Calculations on a Si atom (bonded to H and 2 Cl, and to 3 Ru of the surface) of intact adsorbed SiCl2 on H_fcc/Ru(0001) at θ_H = 1 (coverage 0.99 × 10¹⁴ cm⁻²) with r²SCAN ΔSCF on r²SCAN+rVV10 geometries (remark: not checked against measurements; a bond of the surface opens) yield a Si 2p3/2 BE shift from Si with 2 bonded Cl neighbors in SiCl2 vapor (WF of the adsorbate-free surface added) of -3.30 eV, an initial-state Si 2p3/2 binding energy shift (vs. Si bound to 2 Cl in gaseous SiCl2, work function of the adsorbate-free surface added) of 0.13 eV and a final-state (FS) term of the Si 2p3/2 CLS (ref. Si bound to 2 Cl in SiCl2 gas, adsorbate-free surface WF added) of -3.43 eV.

With r²SCAN ΔSCF on r²SCAN+rVV10 geometries, we obtain for a Si atom (bonded to 4 C) of intact adsorbed SiMe4 on bare β-Si3N4(0001) (coverage 0.67 per nm²) (remark: not checked against measurements; the surface is metastable, as it has a lower form; at best metastable, as a reacted form is lower) a core-level Si 2p3/2 binding-energy shift (relative to Si bonded to 4 C in gaseous SiMe4) of 0.96 eV, an initial-state part of the Si 2p3/2 shift (relative to Si bonded to 4 C in gaseous SiMe4) of 2.16 eV and a final-state (screening) part of the Si 2p3/2 shift (relative to Si bonded to 4 C in gaseous SiMe4) of -1.20 eV.

Calculations on a Si atom (bonded to 2 N and 2 C) of intact adsorbed SiMe2(NMe2)2 on clean anatase TiO2(101) surface (coverage 0.86 × 10¹⁴ cm⁻²) with HSE06 ΔSCF on r²SCAN+rVV10 geometries (remark: not checked against measurements) yield a Si 2p3/2 core-electron binding energy shift (ΔCEBE) relative to Si attached to 2 N and 2 C in gaseous (Me2N)2SiMe2 of 1.09 eV.

Calculations on a Si atom (in ClHSi; bonded to H and Cl, and to 3 Co of the surface) of reacted SiH3Cl (split into ClH2Si (on Co) and H (on Co)) on bare Co(0001) surface (coverage 1.19 × 10¹⁴ cm⁻²) with r²SCAN ΔSCF on r²SCAN+rVV10 geometries (remark: not checked against measurements; other products may be lower) yield a vacuum-referenced Si 2p3/2 BE shift (adsorbate-free substrate's work function added) from the gas-phase SiH3Cl value for Si with bonds to 3 H and Cl of -2.71 eV, an initial-state part of the Si 2p3/2 shift (relative to Si bonded to 3 H and Cl in gaseous SiH3Cl, after adding the adsorbate-free surface's work function) of 1.01 eV and a final-state (screening) part of the Si 2p3/2 shift (relative to Si bonded to 3 H and Cl in gaseous SiH3Cl, after adding the adsorbate-free surface's work function) of -3.72 eV.

With HSE06 ΔSCF on r²SCAN+rVV10 geometries, we obtain for a Si atom (bonded to 4 Cl, and to 2 O of the surface) of intact adsorbed SiCl4 on AlN(10-10), with one OH on each top Al and one H on each top N (coverage 1.08 per nm²) (remark: not checked against measurements; the surface is metastable, as it has a lower form; at best metastable, as a reacted form is lower) a Si 2p3/2 XPS peak shift in binding energy, referenced to Si with 4 bonded Cl neighbours in SiCl4 vapour of -2.13 eV.

With r²SCAN ΔSCF on r²SCAN+rVV10 geometries, we obtain for a Si atom (bonded to 2 Cl, and to 3 Ir of the surface) of intact adsorbed SiCl2 on bare Ir(111) surface (coverage 0.98 × 10¹⁴ cm⁻²) (remark: not checked against measurements; at best metastable, as a reacted form is lower) a Si 2p3/2 BE shift from Si with 2 bonded Cl neighbors in SiCl2 vapor (WF of the adsorbate-free surface added) of -3.21 eV, an initial-state Si 2p3/2 binding energy shift (vs. Si bound to 2 Cl in gaseous SiCl2, work function of the adsorbate-free surface added) of 0.38 eV and a final-state (FS) term of the Si 2p3/2 CLS (ref. Si bound to 2 Cl in SiCl2 gas, adsorbate-free surface WF added) of -3.59 eV.

With HSE06 ΔSCF on r²SCAN+rVV10 geometries, we obtain for a Si atom (in ClH2Si; bonded to 2 H and Cl, and to O of the surface) of reacted SiH2Cl2 (split into ClH2Si (on O) and Cl (on Zn)) on hydroxylated (0001) slab of wurtzite ZnO (bridging OH: 5.6 nm⁻²) (coverage 0.92 × 10¹⁴ cm⁻²) (remark: not checked against measurements; the slab has an unscreened polarization field; other products may be lower) a Si 2p3/2 binding energy shift with respect to Si bound to 2 H and 2 Cl atoms in gaseous SiH2Cl2 of -3.84 eV.

With RPBE ΔSCF on r²SCAN+rVV10 geometries, we obtain for a Si atom (bonded to 2 Cl, and to N and Ti of the surface) of intact adsorbed SiCl2 on bare TiN(100) (coverage 0.86 per nm²) (remark: not checked against measurements) a Si 2p3/2 BE shift from Si with 2 bonded Cl neighbors in SiCl2 vapor (WF of the adsorbate-free surface added) of -5.37 eV.

With PBEsol ΔSCF on r²SCAN+rVV10 geometries, we obtain for a Si atom (bonded to 3 H and N) of intact adsorbed SiH3(NiPr2) on fluorinated monoclinic HfO2(-111), with 18.3 F per nm² (coverage 0.76 per nm²) (remark: not checked against measurements; the surface is metastable, as it has a lower form; a bond of the surface opens) a shift in Si 2p3/2 binding energy from that of Si bonded to 3 H and N in SiH3(NiPr2) vapor of 0.36 eV.

Calculations on a Si atom (in Cl3Si; bonded to 3 Cl, and to Pt of the surface) of reacted SiHCl3 (split into Cl3Si (on Pt) and H (on Pt)) on bare Pt(111) (coverage 0.94 per nm²) with PBEsol ΔSCF on r²SCAN+rVV10 geometries (remark: not checked against measurements; other products may be lower) yield a ΔBE(Si 2p3/2) vs. Si bonded to H and 3 Cl in SiHCl3(g) (adsorbate-free surface work function added) of -2.19 eV.

Calculations on a Si atom (bonded to 2 H and 2 N, and to 4 Mo of the surface) of intact adsorbed SiH2(NEt2)2 on bare Mo(110) surface (coverage 0.65 × 10¹⁴ cm⁻²) with r²SCAN ΔSCF on r²SCAN+rVV10 geometries (remark: not checked against measurements; at best metastable, as a reacted form is lower) yield a core-level Si 2p3/2 binding-energy shift (relative to Si bonded to 2 H and 2 N in gaseous SiH2(NEt2)2, after adding the adsorbate-free surface's work function) of -0.79 eV, an initial-state part of the Si 2p3/2 shift (relative to Si bonded to 2 H and 2 N in gaseous SiH2(NEt2)2, after adding the adsorbate-free surface's work function) of 2.01 eV and a final-state (screening) part of the Si 2p3/2 shift (relative to Si bonded to 2 H and 2 N in gaseous SiH2(NEt2)2, after adding the adsorbate-free surface's work function) of -2.80 eV.

With HSE06 ΔSCF on r²SCAN+rVV10 geometries, we obtain for a Si atom (bonded to 2 H and 2 N, and to O of the surface) of intact adsorbed SiH2(NEt2)2 on clean (-111)-oriented monoclinic ZrO2 surface (coverage 0.75 × 10¹⁴ cm⁻²) (remark: not checked against measurements) a Si 2p3/2 chemical shift relative to Si bonded to 2 H and 2 N in gaseous bis(diethylamino)silane of -0.01 eV.